DFT results

mercury(II) telluride [F-43m] / HSEsol / zone-centre transverse optical phonon frequency 113 cm-1 [experiment: zone-centre TO phonon 116 cm⁻¹]
potassium iodide [Fm-3m] / r2SCAN0 / zone-centre transverse optical phonon frequency 100 cm-1 [experiment: zone-centre TO phonon 98.2 cm⁻¹]
wurtzite aluminium nitride / HSE06 hybrid DFT (remark: the highest polar mode's) / zone-centre transverse optical phonon frequency 679 cm-1 [experiment: zone-centre TO phonon 671.6 cm⁻¹ (wurtzite, E1, extrapolated to 0 K, Raman)]
wurtzite beryllium monoxide [P63mc] / r2SCAN meta-GGA (remark: the highest polar mode's) / zone-centre transverse optical phonon frequency 736 cm-1 [experiment: zone-centre TO phonon 702 cm⁻¹ (infrared Lorentz oscillator parameter)]
HgCl [I4/mmm] / DFT (PBEsol) (remark: the highest polar mode's) / zone-centre transverse optical phonon frequency 234 cm-1
frankdicksonite (barium difluoride) / B3LYP / zone-centre transverse optical phonon frequency 170 cm-1 [experiment: zone-centre TO phonon 188 cm⁻¹]
cubic silicon diphosphate [Pa-3] / DFT-LDA (remark: the highest polar mode's) / zone-centre transverse optical phonon frequency 1218 cm-1
rock-salt lithium chloride / LAK / zone-centre transverse optical phonon frequency 183 cm-1 [experiment: zone-centre TO phonon 191 cm⁻¹ (table mostly at 300 K)]
Ag2MoO4 [Fd-3m] / r2SCAN+D4 (remark: the highest polar mode's) / zone-centre transverse optical phonon frequency 788 cm-1
zinc-blende GaN [F-43m] / PET-OMAD, harmonic, on a structure that the potential relaxed and DFT didn't / zone-centre transverse optical phonon frequency 531 cm-1 [experiment: zone-centre TO phonon 555 cm⁻¹ (zincblende, 298 K, Raman)]
KF [Fm-3m] / revTPSS / zone-centre transverse optical phonon frequency 166 cm-1 [experiment: zone-centre TO phonon 192 cm⁻¹ (far-infrared spectroscopy)]
rock-salt rubidium bromide / PET-OMAD, harmonic, on a structure that the potential relaxed and DFT didn't / zone-centre transverse optical phonon frequency 83.9 cm-1 [experiment: zone-centre TO phonon 2.64 THz (NaCl type, infrared absorption)]
pyrochlore neodymium zirconium oxide / DFT-LDA (remark: the highest polar mode's) / zone-centre transverse optical phonon frequency 505 cm-1
cubic spinel cadmium dichromium tetraoxide / revPBE (remark: the highest polar mode's) / zone-centre transverse optical phonon frequency 544 cm-1
Ba2CuTeO6 [C2/m] / HSE06+D3 (remark: the highest polar mode's) / zone-centre transverse optical phonon frequency 761 cm-1
beta-dimagnesium silicide / vdW-DF2 / zone-centre transverse optical phonon frequency 246 cm-1 [experiment: zone-centre TO phonon 271 cm⁻¹ (300 K, dispersive Fourier reflection spectroscopy)]